DFT results

PET-OMat-S (machine-learned potential) predicts that nickel replacing titanium (Ni_Ti) in alpha2-AlTi3 (1 of 18 replaced) has a ΔE_sub of 0.01 eV.
r²SCAN gives Mn substituting for Pd in A15 V3Pd (space group Pm-3n) (1 in 8) a ΔE_sub of -0.12 eV.
PBEsol gives platinum replacing silicon (Pt_Si) in β1-Ni3Si (1 of 8 replaced) a ΔE_sub of 2.72 eV.
BEEF-vdW gives potassium replacing lanthanum (K_La) in T′-phase CuLa2O4 (1 of 10 replaced) (remark: doubtful: it includes the strain energy of another functional's geometry) a ΔE_sub of 8.64 eV.
PBEsol gives lanthanum replacing hafnium (La_Hf) in HfCo2Si2 (space group I4/mmm, tetragonal) (1 of 5 replaced) a ΔE_sub of 0.86 eV.
PET-OMat-S (machine-learned potential) predicts that Zr substituting for Ta in TaCoSi (space group F-43m) (1 in 8) has a ΔE_sub of -0.33 eV.
PBEsol predicts that chlorine replacing sulfur (Cl_S) (site 1 of 6) in ordered Cd0.875Hg0.125S0.75Te0.25 (space group P3m1, trigonal) (1 of 18 replaced) has a ΔE_sub of 0.39 eV.
r²SCAN predicts that a gallium substitutional (Ga_Cu) in Cu (1 of 27 replaced) has a ΔE_sub of -0.47 eV.
r²SCAN gives gallium replacing indium (Ga_In) in InPd4Mn3 (space group I4/mmm, tetragonal) (1 of 4 replaced) a ΔE_sub of -0.14 eV.
HSE06 predicts that tellurium replacing antimony (Te_Sb) (site 3 of 4) in ordered In0.75Al0.25As0.5Sb0.5 (space group Cm, monoclinic) (1 of 8 replaced) (remark: doubtful) has a ΔE_sub of 0.19 eV.
MS-PBEl predicts that tungsten replacing cobalt (W_Co) in B20 CoSi (space group P213, cubic) (1 of 16 replaced) (remark: doubtful: it includes the strain energy of another functional's geometry) has a ΔE_sub of 2.47 eV.
optB88-vdW gives lutetium replacing lanthanum (Lu_La) in Zr3Y2La2O12 (space group R-3, rhombohedral) (1 of 4 replaced) (remark: doubtful: it includes the strain energy of another functional's geometry) a ΔE_sub of 0.21 eV.